compound, space group, case, method, remark, result
decomposition of surface-bound Al(C2H5)2(CH3O) to surface-bound Al(C2H5)(CH3O) and C2H5 on aluminum-terminated Al3Ta(110), -, -, rev-vdW-DF2, "this method missed its lab check; an earlier saddle may be higher; no saddle, and the path may rise further; the top lies below the separated reactants or products", "top of the proposed energy profile, referenced to the adsorbed reactant -0.04 eV; highest energy on the proposed pathway, relative to the vapor-phase reactant -2.19 eV"
beta-silicon nitride, "P63/m, #176", "zirconium atom occupying a silicon lattice site (Zr_Si), chemical potentials referenced to the elemental phases", HSE06, a hybrid suits this metal reservoir poorly; not checked against measurements, "defect formation enthalpy with the Fermi energy at midgap 0.79 eV; most stable charge state with the Fermi level at midgap 0.00 e; defect formation energy ΔHD,q (q = 0, EF = EV) 0.79 eV; defect formation energy ΔHD,q (q = -1, EF = EV) 5.27 eV; defect formation energy ΔHD,q (q = -2, EF = EV) 10.36 eV; defect formation energy ΔHD,q (q = -4, EF = EV) 21.23 eV"